η-Cu2In (P63/mmc) / LDA (VWN) / electronic density of states near the Fermi level (within about 0.2 eV) 0.177 states/eV per atom